Computed values

formula & symmetry & case & functional & remark & result \\
\hline
cubic copper & Fm$\bar{3}$m & pair of substitutional rhodium (replacing copper) and interstitial hydrogen atoms, supercell with 108 lattice sites & PBEsol on rescaled r2SCAN geometries & not checked against measurements & E$_b$ of the most stable configuration found (E$_b$ > 0 for attraction) 0.212 eV \\
hexagonal ruthenium & P6$_3$/mmc & pair of substitutional tungsten (replacing ruthenium) and interstitial hydrogen atoms, separated by 2.00 Å, 4 host atoms adjacent to both, 5 Ru around H, 96-site supercell & RPBE on rescaled r2SCAN geometries & not checked against measurements & binding energy (positive for attraction) -0.020 eV \\